Computed values

transition-state theory on ωB97M-V//r2SCAN+rVV10 run on methyl-terminated amorphous SiO₂ with residual OH (2.8 Si-CH₃ and 1.4 OH per nm²), a model of SiOCH, reaction C3H9Si* + H2 → C3H10Si + H* at a full inhibitor layer of (dimethylamino)trimethylsilane (bound by SiMe3(NMe2) + H* → SiC3H9* + C2H7N; 0.7 per nm²), in-plane cell area 1.45 nm², pressure of the gas 10 Pa (remark: r2SCAN+rVV10 missed its lab check on layers' densities and losses; one patch of a glass that a learned potential made; the slab may have a lower form) finished: activation energy of the reaction from the adsorbed state, from the local Arrhenius slope at 250 °C = 2.69 eV, log10[k(250 °C)/s⁻¹] for the adsorbed precursor state reacting = -17.0, log10 of the backward rate constant (s⁻¹) at 250 °C = -4.4, Arrhenius activation energy for desorption of the gaseous product at 250 °C = 0.39 eV, log10 k in s⁻¹ for the product desorption step at 250 °C = 11.9, log10 of the reactive sticking probability at 250 °C = -28.8